First-principles data

r2SCAN+SOC predicts that Al5W (P6_322, No. 182) has an average DOS within approximately ±0.4 eV of the Fermi level of 0.191 states/eV per atom. r2SCAN+rVV10 gives Rh6VMg5 (Cmmm, No. 65) an average DOS within approximately ±0.4 eV of the Fermi level of 0.450 states/eV per atom. optB88-vdW gives CuCaSb (P6_3/mmc, No. 194) (remark: doubtful: the average over energy may be far from the value at the Fermi level itself, and can even change the other way) an average DOS within approximately ±0.4 eV of the Fermi level of 0.210 states/eV per atom. SG4 gives Ag3Au2 (C2/m, No. 12) an average DOS within approximately ±0.4 eV of the Fermi level of 0.262 states/eV per atom. LDA gives C_P in Zr5P2S4 (R-3m, No. 166) (site fraction 1/6) an average DOS within approximately ±0.4 eV of the Fermi level of 0.373 states/eV per atom. r²SCAN gives Ge_Ga in GaMnCu2Se4 (I-42m, No. 121) (site fraction 1/4) an average DOS within approximately ±0.4 eV of the Fermi level of 0.334 states/eV per atom, a near-E_F spin polarization of 62.21 %, a net spin magnetization integrated over the cell of 17 Bohr magnetons and a maximum local spin moment of 4.179 Bohr magnetons. HSE06+D3(BJ) predicts that As substituting for S (site 3 of 4) in TaNb2ReS8 (Imm2) (1 in 16) (remark: doubtful: this method may have relaxed the cell to another structure than the given one) has an average DOS within approximately ±0.4 eV of the Fermi level of 0.262 states/eV per atom. r²SCAN gives Cd_Zn in Zn2Ca2Sr (P4/mbm, No. 127) (site fraction 1/12) an average DOS within approximately ±0.4 eV of the Fermi level of 0.727 states/eV per atom. BEEF-vdW gives In_Pt in AlCuPt2 (P4/mmm, No. 123) (site fraction 1/16) an average DOS within approximately ±0.4 eV of the Fermi level of 0.244 states/eV per atom. HSE06 gives neutral antisite vanadium on the Ru sublattice in Ir6RuV (P4/mmm, No. 123) (32-atom host supercell) an average DOS within approximately ±0.4 eV of the Fermi level of 0.630 states/eV per atom. r²SCAN predicts that Ta_Ti (site 5 of 5) in VTi7Si8 (Pmmm, No. 47) (site fraction 1/14) has an average DOS within approximately ±0.4 eV of the Fermi level of 0.593 states/eV per atom. PBEsol predicts that SnZn2La5 (I4/mcm, No. 140) has an average DOS within approximately ±0.4 eV of the Fermi level of 1.252 states/eV per atom.